Compound  Space group  Case  Theory  Remark  Result
Zr2Ti2C3  #12  applied [001]–[010] shear of +3%  PET-OMAD-S (machine-learned potential)  -  energy difference ΔE with respect to the unstrained lattice 5.137 meV per atom; shear stress τ 4.110 GPa
PbBi2HfO6  #146  -  MACE-MPA-0 (machine-learned potential)  -  volume per atom 16.3 Å³ per atom
Pb3ZnSSe3  #8  -  HISS  -  computed E_gap 1.77 eV
open-framework elemental silicon (Si24)  #63  applied [010]–[100] shear of +1.12%  DFT-PBEsol  -  energy difference ΔE with respect to the unstrained lattice 0.393 meV per atom; shear stress τ 0.522 GPa
ZnSiPSb  Cc  -  TASK  -  electron band mass 0.34 m_e
ScAuAl  #190  under biaxial strain of +1.6% in the (10-10) plane  DFT-PBEsol  -  near-Fermi-level density of states (DOS, window half-width ≈ 0.4 eV) 0.484 states/eV per atom; direction-averaged in-plane stress σ_ip (positive for tension) 2.797 GPa
PbZnSe2  #123  -  DFT-PBEsol  -  volume per atom 21.7 Å³ per atom
MgLi2SiTe4  #121  -  vdW-DF-cx  -  arithmetic mean of the Voigt and Reuss shear moduli 11.25 GPa; VRH Young's modulus 29.98 GPa; stiffness matrix element C11 39.81 GPa; stiffness matrix element C12 25.60 GPa; stiffness matrix element C13 24.57 GPa
YLaAl4  #216  -  DFT-r2SCAN  -  ΔE_f -0.54 eV atom⁻¹
Cs2KZrOF5  #107  -  MS2  doubtful: it includes the strain energy of another functional's geometry  ΔE_f -3.11 eV atom⁻¹
BaAg2GeS3Se  #4  -  DFT-HSE06  -  computed E_g (direct) 1.588 eV
SrP3  #12  external pressure of 2 GPa  AM05  -  computed E_gap 0.00 eV